the aqueous oxidation of the Si-Si bond of SiH(SiH3)2-SiH3 (a cluster model of silicon) by H2O2 (3 further explicit waters, etchant at 1 mol/L, multistep oxidation) was studied in r2SCAN-D4/SMD//B3LYP-D4 (remark: this method missed its lab check), where its effective activation Gibbs energy at 25 °C (maximum rise above the lowest preceding minimum, reactants included) equals 86.1 kJ mol⁻¹ and its log₁₀(k_TST/s⁻¹) per bond (25 °C, [etchant] = 1 M) equals -2.3.
the aqueous cleavage of the Si-O bond of Si(OSiH3)2(CH3)-OSiH3 (a cluster model of a low-k organosilicate) by NH2OH (by its O) (plus 3 explicit H2O, etchant conc. 1 M, proceeding associatively) was studied in r2SCAN-D4/SMD//B3LYP-D4 (remark: this method missed its lab check), where its effective activation Gibbs energy at 25 °C (maximum rise above the lowest preceding minimum, reactants included) equals 87.9 kJ mol⁻¹ and its log₁₀(k_TST/s⁻¹) per bond (25 °C, [etchant] = 1 M) equals -2.6.
Within r2SCAN-D4/SMD//B3LYP-D4, H2PO4⁻-mediated Si–O bond scission in the SiO2 model cluster SiF3-OSiH3 in water (plus 3 explicit H2O, etchant conc. 1 M, proceeding associatively) (remark: this method missed its lab check) is found to have an effective activation Gibbs energy at 25 °C (maximum rise above the lowest preceding minimum, reactants included) of 29.8 kJ mol⁻¹ and a log₁₀(k_TST/s⁻¹) per bond (25 °C, [etchant] = 1 M) of 7.6.
Within r2SCAN-D4/SMD//B3LYP-D4, the aqueous cleavage of the Al-O bond of Al(OH)2(H2O)-OSi(OH)3 (a cluster model of a silicate of Al) by two HF (explicit solvation by 3 extra waters, 1 molar etchant in preassociated form, bond from metal to entering group formed first) (remark: this method missed its lab check; the metal has fewer neighbors than in many solids, so may react far more easily than its film; the metal may hold too few waters; ωB97M-V's barriers on metals are below measured ones; forms with a further bridge, which can be much lower, were left out) is found to have an effective activation Gibbs energy at 25 °C (maximum rise above the lowest preceding minimum, reactants included) of 36.7 kJ mol⁻¹ and a per-bond log10 TST rate (rate in s⁻¹) for 1 M preassociated etchant at T = 25 °C of 6.4.
Within PBE0-D3(BJ)/SMD//B3LYP-D4, the Si–H cleavage reaction of SiH3-H with OH⁻ in water (plus 3 explicit H2O, etchant conc. 1 M, proceeding associatively) (remark: this method missed its lab check) is found to have an effective activation Gibbs energy at 25 °C (maximum rise above the lowest preceding minimum, reactants included) of 63.9 kJ mol⁻¹ and a log₁₀(k_TST/s⁻¹) per bond (25 °C, [etchant] = 1 M) of 1.6.
Within LC-ωPBE-D3(BJ)/SMD//B3LYP-D4, Si nitride Si-N bond cleavage by H2F3⁻ (Si(NH2)2F-NHSiH3 cluster, aqueous phase) (plus 3 explicit H2O, etchant conc. 1 M, proceeding associatively) (remark: this method missed its lab check; probably overstates the barrier, as another protonated group would leave first; ωB97M-V's Si-N barriers are far below those from measured etch rates) is found to have an effective activation Gibbs energy at 25 °C (maximum rise above the lowest preceding minimum, reactants included) of 47.8 kJ mol⁻¹ and a log₁₀(k_TST/s⁻¹) per bond (25 °C, [etchant] = 1 M) of 4.4.
Within ωB97M-V/C-PCM//B3LYP-D4, the aqueous cleavage of the Si-O bond of Si(OH)2-O in the ring Si(OH)2O(SiH2O) (a cluster model of strained SiO2) by acid hydrolysis with H3O⁺ (plus 3 explicit H2O, etchant conc. 1 M, proceeding associatively) (remark: this method missed its lab check; probably too high, as the hydronium must stay beside the bond) is found to have an effective activation Gibbs energy at 25 °C (maximum rise above the lowest preceding minimum, reactants included) of 53.7 kJ mol⁻¹ and a log₁₀(k_TST/s⁻¹) per bond (25 °C, [etchant] = 1 M) of 3.4.
Within LC-ωPBE-D3(BJ)/SMD//B3LYP-D4, the aqueous cleavage of the Si-O bond of SiF3-OSi(CH3)3 (a cluster model of a silylated oxide or low-k film) by water (microsolvated by 3 additional waters, in pure water, associative channel) (remark: this method missed its lab check; a lower path may exist) is found to have an effective activation Gibbs energy at 25 °C (maximum rise above the lowest preceding minimum, reactants included) of 69.9 kJ mol⁻¹ and a log10(k_Eyring/s⁻¹) per bond at 25 °C in pure water of 0.6.
Within LC-ωPBE-D3(BJ)/SMD//B3LYP-D4, Si-O bond breaking by HCl in the water-solvated Si(CH3)(OH)2-OSiH3 cluster model of a low-permittivity organosilicate (associative reaction path, 1 M etchant as a preformed complex, 3 added explicit waters) (remark: this method missed its lab check) is found to have an effective activation Gibbs energy at 25 °C (maximum rise above the lowest preceding minimum, reactants included) of 84.2 kJ mol⁻¹ and a per-bond log10 TST rate (rate in s⁻¹) for 1 M preassociated etchant at T = 25 °C of -2.0.
Within PBE0-D3(BJ)/SMD//B3LYP-D4, the aqueous scission of the silicon–nitrogen bond in Si(CH3)(NH2)2-NHSiH3 (a molecular model for SiCN) by HF in the presence of H3O⁺ (microsolvated by 3 additional H2O, c(preassociated etchant) = 1 mol/L, competing associative path, not the lowest path found) (remark: this method missed its lab check; ωB97M-V's Si-N barriers are far below those from measured etch rates) is found to have an effective activation Gibbs energy at 25 °C (maximum rise above the lowest preceding minimum, reactants included) of 41.2 kJ mol⁻¹.
Within PBE0-D3(BJ)/SMD//B3LYP-D4, Si nitride Si-N bond cleavage by NH2O⁻ (Si(NH2)3-NH2 cluster, aqueous phase) (plus 3 explicit H2O, etchant conc. 1 M, proceeding associatively) (remark: this method missed its lab check; ωB97M-V's Si-N barriers are far below those from measured etch rates) is found to have an effective activation Gibbs energy at 25 °C (maximum rise above the lowest preceding minimum, reactants included) of 56.7 kJ mol⁻¹ and a log₁₀(k_TST/s⁻¹) per bond (25 °C, [etchant] = 1 M) of 2.9.
the splitting of the silicon–hydrogen bond of Si(SiH3)2(OH)–H (a cluster mimicking silicon) by the F⁻ anion in water (plus 3 explicit H2O, etchant conc. 1 M, proceeding associatively) was studied in ωB97M-V/SMD//B3LYP-D4 (remark: this method missed its lab check), where its effective activation Gibbs energy at 25 °C (maximum rise above the lowest preceding minimum, reactants included) equals 83.9 kJ mol⁻¹, its log₁₀(k_TST/s⁻¹) per bond (25 °C, [etchant] = 1 M) equals -1.9 and its base-10 logarithm of the second-order rate constant per bond in L/(mol·s) from the Eyring equation at 25 °C and infinite dilution equals -1.9.
Within r2SCAN-D4/SMD//B3LYP-D4, the attack of OH⁻(aq) that breaks the In–O bond of In(OH)2(H2O)-OSi(OH)3 (a cluster representing indium silicate) (3 more waters included explicitly, 1 mol dm⁻³ etchant, proceeds by hydrolysis) (remark: this method missed its lab check; the metal has fewer neighbors than in many solids, so may react far more easily than its film; the metal may hold too few waters; ωB97M-V's barriers on metals are below measured ones; forms with a further bridge, which can be much lower, were left out) is found to have an effective activation Gibbs energy at 25 °C (maximum rise above the lowest preceding minimum, reactants included) of 25.3 kJ mol⁻¹ and a log₁₀(k_TST/s⁻¹) per bond (25 °C, [etchant] = 1 M) of 8.4.
Within PBE0-D3(BJ)/SMD//B3LYP-D4, the aqueous cleavage of the Si-O bond of Si(OH)F2-OSiH3 (a cluster model of SiO2) by HF2⁻ (2 further explicit waters, etchant at 1 mol/L, an alternative to the lowest path found, associative path) (remark: this method missed its lab check) is found to have an effective activation Gibbs energy at 25 °C (maximum rise above the lowest preceding minimum, reactants included) of 44.1 kJ mol⁻¹.
Within LC-ωPBE-D3(BJ)/SMD//B3LYP-D4, H3O⁺-mediated hydrolysis of the Si–C bond of the SiC or SiCO model cluster Si(OH)3-CH2SiH3 in water (1 further explicit water, etchant at 1 mol/L, dissociative path) (remark: this method missed its lab check; with so few waters the separated reactants lie too high, so the etchant seems too reactive) is found to have an effective activation Gibbs energy at 25 °C (maximum rise above the lowest preceding minimum, reactants included) of 151.8 kJ mol⁻¹ and a log₁₀(k_TST/s⁻¹) per bond (25 °C, [etchant] = 1 M) of -13.8.
the Ge(GeH3)2F-GeH3 + H2O2 reaction in water (Ge–Ge bond oxidation, Ge cluster model) (1 M etchant, +3 explicit H2O, multi-step oxidation) was studied in LC-ωPBE-D3(BJ)/SMD//B3LYP-D4 (remark: this method missed its lab check; ωB97M-V's barriers for Ge and SiGe are far above those from measured etch rates), where its effective activation Gibbs energy at 25 °C (maximum rise above the lowest preceding minimum, reactants included) equals 155.9 kJ mol⁻¹ and its log₁₀(k_TST/s⁻¹) per bond (25 °C, [etchant] = 1 M) equals -14.5.
Within ωB97M-V/SMD//B3LYP-D4, the aqueous cleavage of the Si-Si bond of SiH(OSiH3)(SiH3)-SiH3 (a cluster model of silicon's native oxide) by F⁻ (plus 3 explicit H2O, etchant conc. 1 M, proceeding associatively) (remark: this method missed its lab check; B3LYP-D4 and ωB97M-V disagree, so the saddle may be misplaced) is found to have an effective activation Gibbs energy at 25 °C (maximum rise above the lowest preceding minimum, reactants included) of 63.6 kJ mol⁻¹, a log₁₀(k_TST/s⁻¹) per bond (25 °C, [etchant] = 1 M) of 1.6 and a base-10 logarithm of the second-order rate constant per bond in L/(mol·s) from the Eyring equation at 25 °C and infinite dilution of 1.6.
Within ωB97M-V/SMD//B3LYP-D4, the aqueous cleavage of the Si-N bond of SiF-NH at a corner of the cage Si4(NH)6, whose other corners bear H (a cluster model of silicon nitride) by OH⁻ (3 further explicit waters, etchant at 1 mol/L, associative path) (remark: this method missed its lab check; ωB97M-V's Si-N barriers are far below those from measured etch rates) is found to have an effective activation Gibbs energy at 25 °C (maximum rise above the lowest preceding minimum, reactants included) of 51.0 kJ mol⁻¹, a log₁₀(k_TST/s⁻¹) per bond (25 °C, [etchant] = 1 M) of 3.9 and a base-10 logarithm of the second-order rate constant per bond in L/(mol·s) from the Eyring equation at 25 °C and infinite dilution of 3.9.
the aqueous cleavage of the Ge-Sn bond of GeH3-SnH3 (a cluster model of GeSn) by HF (3 further explicit waters, etchant at 1 mol/L, an alternative to the lowest path found, direct path with no adduct) was studied in DLPNO-CCSD(T)/CBS//B3LYP-D4 plus ωB97M-V/SMD solvation (remark: this method missed its lab check; rough, as a constrained structure stands in for a saddle), where its effective activation Gibbs energy at 25 °C (maximum rise above the lowest preceding minimum, reactants included) equals 160.4 kJ mol⁻¹.
the aqueous cleavage of the Si-N bond of Si(NHSiH3)3-NH2 (a cluster model of silicon nitride) by NH2OH (by its O) (plus 3 explicit H2O, etchant conc. 1 M, proceeding associatively) was studied in r2SCAN-D4/SMD//B3LYP-D4 (remark: this method missed its lab check; ωB97M-V's Si-N barriers are far below those from measured etch rates), where its effective activation Gibbs energy at 25 °C (maximum rise above the lowest preceding minimum, reactants included) equals 60.6 kJ mol⁻¹ and its log₁₀(k_TST/s⁻¹) per bond (25 °C, [etchant] = 1 M) equals 2.2.
B–N bond cleavage in B(OH)2-NHSiH3 (a cluster model of SiBN) by H3PO4 in aqueous solution (plus 3 explicit H2O, etchant conc. 1 M, proceeding associatively) was studied in r2SCAN-D4/SMD//B3LYP-D4 (remark: this method missed its lab check), where its effective activation Gibbs energy at 25 °C (maximum rise above the lowest preceding minimum, reactants included) equals 47.0 kJ mol⁻¹ and its log₁₀(k_TST/s⁻¹) per bond (25 °C, [etchant] = 1 M) equals 4.6.
Within ωB97M-V/C-PCM//B3LYP-D4, Ge–O bond cleavage in GeF3-OGe(OH)3 (a cluster model of GeO2) by HCl in aqueous solution (associative reaction path, 1 M etchant as a preformed complex, 3 added explicit waters) (remark: this method missed its lab check) is found to have an effective activation Gibbs energy at 25 °C (maximum rise above the lowest preceding minimum, reactants included) of 29.1 kJ mol⁻¹ and a per-bond log10 TST rate (rate in s⁻¹) for 1 M preassociated etchant at T = 25 °C of 7.7.
Within LC-ωPBE-D3(BJ)/SMD//B3LYP-D4, the aqueous cleavage of the Si-N bond of SiF3-NHSiH3 (a cluster model of silicon nitride) by two HF (3 further explicit waters, etchant at 1 mol/L, its parts already together, associative path) (remark: this method missed its lab check; rough, as its top isn't a saddle; ωB97M-V's Si-N barriers are far below those from measured etch rates) is found to have an effective activation Gibbs energy at 25 °C (maximum rise above the lowest preceding minimum, reactants included) of 43.9 kJ mol⁻¹ and a per-bond log10 TST rate (rate in s⁻¹) for 1 M preassociated etchant at T = 25 °C of 5.1.
Within LC-ωPBE-D3(BJ)/SMD//B3LYP-D4, the aqueous cleavage of the Si-N bond of SiH2(NH2)-NHSiH3 (a cluster model of hydrogen-rich nitride or polysilazane) by F⁻ (plus 3 explicit H2O, etchant conc. 1 M, proceeding associatively on a path other than the lowest found) (remark: this method missed its lab check; rough, as a constrained structure stands in for a saddle; ωB97M-V's Si-N barriers are far below those from measured etch rates) is found to have an effective activation Gibbs energy at 25 °C (maximum rise above the lowest preceding minimum, reactants included) of 77.4 kJ mol⁻¹.
Within PBE0-D3(BJ)/SMD//B3LYP-D4, NH3-assisted hydrolysis of the Si–Ge bond in the SiGe cluster model SiH2(GeH3)-GeH3 in aqueous solution (plus 3 explicit H2O, etchant conc. 1 M, proceeding associatively on a path other than the lowest found) (remark: this method missed its lab check; rough, as a constrained structure stands in for a saddle; ωB97M-V's barriers for Ge and SiGe are far above those from measured etch rates) is found to have an effective activation Gibbs energy at 25 °C (maximum rise above the lowest preceding minimum, reactants included) of 77.7 kJ mol⁻¹.
Within PBE0-D3(BJ)/SMD//B3LYP-D4, Ge–Si bond cleavage in GeH(GeH3)2-SiH3 (a cluster model of SiGe) by HF in aqueous solution (adduct-free direct pathway, 1 M etchant, 3 added explicit waters) (remark: this method missed its lab check; ωB97M-V's barriers for Ge and SiGe are far above those from measured etch rates) is found to have an effective activation Gibbs energy at 25 °C (maximum rise above the lowest preceding minimum, reactants included) of 196.9 kJ mol⁻¹ and a log₁₀(k_TST/s⁻¹) per bond (25 °C, [etchant] = 1 M) of -21.7.
Within ωB97M-V/SMD//B3LYP-D4, NH3-assisted hydrolysis of the Si–O bond in the SiO2 cluster model Si(OH)F2-OSiH3 in aqueous solution (plus 3 explicit H2O, etchant conc. 1 M, proceeding associatively) (remark: this method missed its lab check) is found to have an effective activation Gibbs energy at 25 °C (maximum rise above the lowest preceding minimum, reactants included) of 63.9 kJ mol⁻¹, a log₁₀(k_TST/s⁻¹) per bond (25 °C, [etchant] = 1 M) of 1.6 and a base-10 logarithm of the second-order rate constant per bond in L/(mol·s) from the Eyring equation at 25 °C and infinite dilution of 5.4.
the aqueous oxidation of the Si-H bond of SiF3-H by H2O2 (3 further explicit waters, etchant at 1 mol/L, multistep oxidation) was studied in DLPNO-CCSD(T)/CBS//B3LYP-D4 plus ωB97M-V/SMD solvation (remark: this method missed its lab check), where its effective activation Gibbs energy at 25 °C (maximum rise above the lowest preceding minimum, reactants included) equals 79.4 kJ mol⁻¹ and its log₁₀(k_TST/s⁻¹) per bond (25 °C, [etchant] = 1 M) equals -1.1.
the aqueous cleavage of the Ge-Si bond of GeH(GeH3)2-SiH3 (a cluster model of SiGe) by F⁻ (3 further explicit waters, etchant at 1 mol/L, an alternative to the lowest path found, direct path with no adduct) was studied in ωB97M-V/C-PCM//B3LYP-D4 (remark: this method missed its lab check; rough, as a constrained structure stands in for a saddle; ωB97M-V's barriers for Ge and SiGe are far above those from measured etch rates), where its effective activation Gibbs energy at 25 °C (maximum rise above the lowest preceding minimum, reactants included) equals 177.2 kJ mol⁻¹.
Within DLPNO-CCSD(T)/CBS//B3LYP-D4 plus ωB97M-V/SMD solvation, aqueous silicon–hydrogen bond oxidation in the Si(SiH3)F2–H cluster model of Si with H2O2 as the oxidizer (1 M etchant, +3 explicit H2O, multi-step oxidation) (remark: this method missed its lab check) is found to have an effective activation Gibbs energy at 25 °C (maximum rise above the lowest preceding minimum, reactants included) of 94.4 kJ mol⁻¹ and a log₁₀(k_TST/s⁻¹) per bond (25 °C, [etchant] = 1 M) of -3.7.
the aqueous scission of the vanadium–oxygen bond in VO(OH)2-OVO(OH)2 (a molecular model for V2O5) by HF in the presence of H3O⁺ (explicit solvation by 3 extra waters, 1 molar etchant in preassociated form, bond from metal to entering group formed first) was studied in PBE0-D3(BJ)/SMD//B3LYP-D4 (remark: this method missed its lab check; the metal has fewer neighbors than in many solids, so may react far more easily than its film; the metal may hold too few waters; ωB97M-V's barriers on metals are below measured ones; forms with a further bridge, which can be much lower, were left out), where its effective activation Gibbs energy at 25 °C (maximum rise above the lowest preceding minimum, reactants included) equals 49.8 kJ mol⁻¹ and its per-bond log10 TST rate (rate in s⁻¹) for 1 M preassociated etchant at T = 25 °C equals 4.1.
Within r2SCAN-D4/SMD//B3LYP-D4, the Ge–Si oxidation reaction between HO2⁻ and the Ge(SiH3)(OH)2–SiH3 molecular cluster model of SiGe in aqueous solution (no further explicit waters, etchant at 1 mol/L, an alternative to the lowest path found, multistep oxidation) (remark: this method missed its lab check; with so few waters the separated reactants lie too high, so the etchant seems too reactive; ωB97M-V's barriers for Ge and SiGe are far above those from measured etch rates) is found to have an effective activation Gibbs energy at 25 °C (maximum rise above the lowest preceding minimum, reactants included) of 11.4 kJ mol⁻¹.